DFT results

compound & case & theory & result \\
\hline
gaseous GaCl2(NH2)⁺ & doublet, cation of: amidodichlorogallium & ωB97X-D3(BJ) & zero-point vibrational energy (ZPVE) 0.731 eV; harmonic frequency of the softest vibrational mode 122 cm⁻¹; harmonic wavenumber of the highest-frequency mode 3535 cm⁻¹ \\
gaseous RhCp(PH3)⁻ & doublet, anion of: (cyclopentadienyl)(phosphine)rhodium & ωB97X-D3(BJ) & zero-point vibrational energy (ZPVE) 2.960 eV \\
gaseous In(allyl)Me & name: (allyl)(methyl)indium & ωB97X-D3(BJ) & zero-point vibrational energy (ZPVE) 2.838 eV \\
gaseous ZnH(SiH3)⁻ & doublet, anion of: hydrido(silyl)zinc & ωB97X-D3(BJ) & zero-point vibrational energy (ZPVE) 0.754 eV; harmonic frequency of the softest vibrational mode 87 cm⁻¹; harmonic wavenumber of the highest-frequency mode 2109 cm⁻¹ \\